Computed values

monoclinic arsenic triselenide (P21/c), Re on the As site, 4e Wyckoff site, 3 Se neighbours, mean distance 2.43 Å by r²SCAN+rVV10 (remark: a lower state may be missing; the spin is unsure) -> unpaired electron count at charge 0 0.0, unpaired electron count at charge -1 1, unpaired electron count at charge -2 0.0, Re site-projected magnetic moment inside the PAW augmentation sphere, defect charge -1 0.81 Bohr magnetons
rutile magnesium fluoride, Pb on the Mg site by r²SCAN -> unpaired electron count at charge +2 0.0, unpaired electron count at charge +1 1, unpaired electron count at charge 0 0.0, unpaired electron count at charge -1 1, Pb site-projected magnetic moment inside the PAW augmentation sphere, defect charge +1 0.37 Bohr magnetons, Pb site-projected magnetic moment inside the PAW augmentation sphere, defect charge -1 0.30 Bohr magnetons
C-type yttrium oxide, Au on the Y site, substitutional on Wyckoff letter d (multiplicity 24), surrounded by 6 oxygen atoms averaging 2.28 Å away by r²SCAN (remark: the spin is unsure) -> unpaired electron count at charge -4 0.0
Al2SbAs (P-4m2), Si on Sb's site, an ordered alloy by r²SCAN+rVV10 -> unpaired electron count at charge 0 1, unpaired electron count at charge -1 0.0, Si site-projected magnetic moment inside the PAW augmentation sphere, defect charge 0 0.10 Bohr magnetons
rhombohedral lanthanum aluminate (R-3c), C on the La site by r²SCAN -> unpaired electron count at charge +1 0.0, unpaired electron count at charge -1 0.0, unpaired electron count at charge -2 1, unpaired electron count at charge -3 0.0, C site-projected magnetic moment inside the PAW augmentation sphere, defect charge -2 0.42 Bohr magnetons
ScAl7N8 (Cm), Ca on Al's site, an ordered alloy, on the 2a site with 4 N neighbours at a mean 1.91 Å by r²SCAN -> unpaired electron count at charge 0 1, unpaired electron count at charge -1 0.0
GaAlSb2 (P-4m2), Re on Ga's site, an ordered alloy by r²SCAN+rVV10 (remark: the spin is unsure) -> unpaired electron count at charge +1 1, unpaired electron count at charge 0 0.0, Re site-projected magnetic moment inside the PAW augmentation sphere, defect charge +1 0.83 Bohr magnetons
rutile germanium dioxide, C on the O site by r²SCAN -> unpaired electron count at charge +6 0.0, unpaired electron count at charge +4 0.0
HfZrO4 (P21), interstitial Pt, an ordered alloy by r²SCAN (remark: the spin is unsure; a lower state may be missing) -> unpaired electron count at charge +4 0.0, unpaired electron count at charge +2 0.0, unpaired electron count at charge 0 0.0, unpaired electron count at charge -4 0.0
3R-molybdenum disulfide (R3m), interstitial C by r²SCAN+rVV10 (remark: the spin is unsure; a lower state may be missing) -> unpaired electron count at charge -1 1, unpaired electron count at charge -2 0.0, C site-projected magnetic moment inside the PAW augmentation sphere, defect charge -1 0.00 Bohr magnetons
rhombohedral PZT 50/50 (R3m), Re on the Ti site by r²SCAN (remark: the spin is unsure) -> unpaired electron count at charge +3 0.0, unpaired electron count at charge +2 1, unpaired electron count at charge +1 2, unpaired electron count at charge 0 3, unpaired electron count at charge -1 0.0
cubic InAl3P4 (P-43m), Pb on the Al site, atomically ordered alloy by r²SCAN -> unpaired electron count at charge +1 0.0, unpaired electron count at charge 0 1, unpaired electron count at charge -1 0.0